## V4CrCo in P4/mmm, No. 123
DFT-r2SCAN results
quadrupole coupling size (Co): 30.7 MHz
highest NQR line (Co): 6.58 MHz

## Sc2SnO2 in I4/mmm
DFT-r2SCAN results
field gradient Vzz (Sc): 2.79 ×10²¹ V/m²
field gradient's asymmetry (Sc): 0.00
quadrupole coupling size (Sc): 14.9 MHz
highest NQR line (Sc): 3.18 MHz
field gradient Vzz (Sn): -32.1 ×10²¹ V/m²
field gradient's asymmetry (Sn): 0.00

## LaMo6Te8 in R-3, No. 148
r²SCAN+rVV10 results
nearest neighbours (Mo–Mo): 2.69 Å
nearest neighbours (Mo–Te): 2.69 Å
nearest neighbours (La–Te): 3.10 Å

## Ni4Fe4PdS8 in F-43m, No. 216
DFT-r2SCAN results
mean Bader charge (Ni): 0.44 e
mean Bader charge (Fe): 0.97 e
mean Bader charge (Pd): 0.41 e
mean Bader charge (S): -0.76 e

## Tl3PrNd2Se6 in C2/m
r²SCAN+rVV10 results
electron density of states mass: 2.4 m_e
effective density of conduction states at 300 K: 9.1e+19 per cm³
distance to the next conduction band: 0.28 eV
hole mass: 0.29 m_e
hole density of states mass: 0.29 m_e
effective density of valence states at 300 K: 3.9e+18 per cm³

## NaPr2(SO4)2F3 in C2/c, No. 15
DFT-r2SCAN results
electron mass (at 10° from [10−1]): 3.4 m_e
electron mass (along b): 5.7 m_e
electron mass (at 27° from [101]): 5.9 m_e

## C15H9NO3 in P-1, No. 2
r²SCAN+SOC results
valence spin splitting: 0.00 meV
valence spin splitting coefficient α: 0.00 eV Å
conduction spin splitting: 0.00 meV
conduction spin splitting coefficient α: 0.00 eV Å

## Ca4Zn2N in I41/amd, No. 141
DFT-r2SCAN results
elastic constant (C11): 83.0 GPa
elastic constant (C12): 28.3 GPa
elastic constant (C13): 29.1 GPa
elastic constant (C33): 53.5 GPa
elastic constant (C44): 29.7 GPa
elastic constant (C66): 32.2 GPa

## hcp Tl
DFT-r2SCAN results
interband ε2 (3 eV): 5.3
interband ε2 (5 eV): 3.5

## LaSc2Te4 in Cmcm, No. 63
r²SCAN+rVV10 results
mean interband ε2 from 800 to 2500 nm: 6.1

## C6H4O4N2·2H2O in P-1
r²SCAN+rVV10 results
theoretical least direct gap: 2.78 eV

## Zr2TaNbGe2 in Immm
DFT-r2SCAN results
volume: 18.6 Å³ per atom

## Ca2MgGa3Al4 in P-4m2, No. 115
DFT-r2SCAN results
elastic constant (C11): 93.9 GPa
elastic constant (C12): 43.4 GPa
elastic constant (C13): 30.0 GPa
elastic constant (C33): 137 GPa
elastic constant (C44): 41.6 GPa
elastic constant (C66): 35.0 GPa

## SrZr4(AsO4)6 in R-3, No. 148
DFT-r2SCAN results
quadrupole coupling size (As): 15.1 MHz
highest NQR line (As): 8.17 MHz

## Rb2Eu(CO3)2 in R-3m
DFT-r2SCAN results
electron mass (in the ab plane): 0.59 m_e
electron mass (along c): 1.2 m_e

## Sr2Pd5Si4 in Cmce, No. 64
DFT-r2SCAN results
interband ε2 (0.5 eV): 68
interband ε2 (0.75 eV): 34
interband ε2 (1 eV): 20
interband ε2 (1.25 eV): 16
interband ε2 (1.5 eV): 18
interband ε2 (2 eV): 13